{"formula": "As1 Br6 Fr2 Na1", "sg": "Fm3̄m, no. 225", "case": "titanium incorporated on the arsenic sublattice (TiAs), on 1 of 4 sublattice sites", "xc": "OFR2", "remark": "doubtful: the run may have ended in a false, metastable or unconverged electronic or spin state", "energy of substitution [eV]": -3.42}
{"formula": "Hf6NiTe2", "sg": "P31m", "case": "P substituting for Te, 1 in 6", "xc": "TM", "remark": "doubtful: it includes the strain energy of another functional's geometry", "energy of substitution [eV]": -1.20}
{"formula": "Te2 V3", "sg": "I4/mmm, no. 139", "case": "sulfur incorporated on the tellurium sublattice (S(Te)), on 1 of 10 sublattice sites", "xc": "OFR2", "remark": "doubtful: it includes the strain energy of another functional's geometry", "energy of substitution [eV]": -1.29}
{"formula": "Ge1 Rh1 Zr4", "sg": "I422, no. 97", "case": "antimony incorporated on the germanium sublattice (SbGe), on 1 of 4 sublattice sites", "xc": "PET-OMat-S (machine-learned potential)", "energy of substitution [eV]": 0.57}
{"formula": "1T-tantalum disulfide", "case": "gallium incorporated on the tantalum sublattice (GaTa), on 1 of 9 sublattice sites", "xc": "PET-OMat-S (machine-learned potential)", "remark": "doubtful: it includes the strain energy of another functional's geometry", "energy of substitution [eV]": 2.05}
{"formula": "scandium monotelluride", "sg": "P6₃/mmc, no. 194", "case": "nitrogen incorporated on the tellurium sublattice (NTe) (site 2 of 2), on 1 of 16 sublattice sites", "xc": "r2SCAN", "remark": "doubtful", "energy of substitution [eV]": 1.04}
{"formula": "C5 Ge1 Si6", "sg": "Pm, no. 6", "case": "nitrogen incorporated on the carbon sublattice (NC) (site 3 of 5), on 1 of 10 sublattice sites", "xc": "HSE06", "energy of substitution [eV]": 0.24}
{"formula": "ordered Ba₀.₅Ca₀.₅NiSi", "sg": "P4mm, no. 99", "case": "potassium incorporated on the barium sublattice (KBa), on 1 of 4 sublattice sites", "xc": "PBEsol", "energy of substitution [eV]": 1.23}